## free-standing graphene sheet with a six-atom vacancy (one ring), O substituted at its 6 edge sites and one N2 molecule on top
rev-vdW-DF2 on r2SCAN+rVV10 geometries results
remark: r2SCAN+rVV10 missed its lab check on the few such cases measured; partly strain, at r2SCAN+rVV10's lattice constant
energy of the penetration transition state with respect to the free gas: 0.16 eV
through-plane migration barrier (physisorbed state → TS): 0.292 eV

## individual O2 molecule on an unsupported, one-atom-thick h-BN membrane perforated by removing one six-atom ring, with each of the 6 rim atoms bonded to one hydrogen atom
r2SCAN+rVV10 results
remark: r2SCAN+rVV10 missed its lab check on the few such cases measured; the molecule can also react with the sheet
energy of the penetration transition state with respect to the free gas: 1.03 eV
physical adsorption energy (negative = energetically favorable): -0.124 eV
through-plane migration barrier (physisorbed state → TS): 1.15 eV